Calculated properties

ωB97M-V/SMD//B3LYP-D4 run on breaking of the silicon–nitrogen bond of Si(CH₃)(NH₂)₂-NHSiH₃, a cluster mimicking SiCN, by the F⁻ anion with the NH₄⁺ cation in water, associative mechanism, 3 additional explicit waters, preformed etchant complex at 1 mol/L (remark: this method missed its lab check) finished: ΔE_elec of the adduct intermediate Int3 vs. separated reactants = -42.3 kJ/mol, electronic energy of the fourth transition state (Si–N bond breaking) with respect to the isolated reactants = -41.8 kJ/mol, electronic energy of the product complex relative to the isolated reactants = -104.6 kJ/mol
r2SCAN on HSE06 geometries run on gallium(III) nitride, beryllium-beryllium pair (Be_Ga–Be_Ga), charge -1, spin 1/2, about Cs symmetry, nucleus: N with 1 Be at 1.77 Å and 2 Ga at 1.94 Å, with the most spin (remark: in a test radical the isotropic part was over 25% off the all-electron value) finished: a_iso(¹⁴N) = 51.4 MHz, dipolar hyperfine coupling T of ¹⁴N (A∥ = A_iso + 2T) = 36.5 MHz